In experiments on Ti (P6/mmm), the bulk modulus is 138 GPa (ω). With PET-OMat-S (machine-learned potential), we obtain for omega-titanium a compression modulus of 106 GPa. With PET-OMat-S (machine-learned potential), we obtain for GaHf₆NSc in P3m1 a compression modulus of 109 GPa. With GGA-PBEsol, we obtain for HfKS₂ in R3̄m a compression modulus of 65 GPa. Calculations on Br₆Pb₂Sr in R3̄m with rVV10 yield a compression modulus of 18 GPa. With MACE-MPA-0 (machine-learned potential), we obtain for TiNb6Pb in Amm2 a compression modulus of 160 GPa. Calculations on NbSi in Cmmm with r²SCAN yield a compression modulus of 173 GPa. Calculations on Mg2HgSnSe4 in Pmm2 with r²SCAN yield a compression modulus of 60 GPa. With HSE, we obtain for HfTa₃ in Fm3̄m a compression modulus of 171 GPa. With GGA-PBEsol, we obtain for TiFePd2 in I4/mmm a compression modulus of 191 GPa. With PET-MAD-S 1.6 (machine-learned potential), we obtain for PdSi (palladium monosilicide) in P6₃/mmc (under 3 GPa pressure) a compression modulus of 159 GPa. Calculations on CoCu₃ in Pmmn with SevenNet-l3i5 (machine-learned potential) (remark: not the ground state) yield a compression modulus of 190 GPa. Calculations on Cd₆SrZn₄ in P6̄m2 with MACE-MPA-0 (machine-learned potential) yield a compression modulus of 42 GPa. Calculations on InNiPd₂ in P4/mmm with HSE yield a compression modulus of 145 GPa. With MACE-MPA-0 (machine-learned potential), we obtain for AlCuMg₃PtY₃ in P6̄ a compression modulus of 61 GPa. With PET-OMat-S (machine-learned potential), we obtain for Pt₄Si₃Sr₂ in I4̄m2 a compression modulus of 105 GPa. Calculations on K2TlBr3 in Immm with PET-OMat-S (machine-learned potential) yield a compression modulus of 14 GPa.